DFT results

C5Nb2Ta3 (space group C2/m), point defect V_Nb[0], 30 atoms per supercell by DFT (PBE) → density of states within about 0.4 eV of the Fermi energy 0.270 states/eV per atom